Simulation summary

crystal  case  functional  remark  log10(r/s⁻¹) for the per-bond rate r at 25 °C and an equilibrium gas pressure of 1 bar
amorphous Al$_{2}$SiO$_{5}$ network  reaction Si-O + HCl → Si-Cl + H-O of one molecule with one Si-O bond, a single typical 1.61 Å bond between the attacked Si (bound to 4 O) and the leaving O (bound to 2 Si, bond angle 144°)  transition-state theory on r²SCAN+rVV10  not checked against measurements; a learned potential made the glass; other bonds change too; may be several orders of magnitude too high; the search is unsure in glasses with a metal; rough, as the saddle's unstable mode wasn't resolved; includes a lasting rearrangement of the glass; no tunnelling or back reaction  -37.5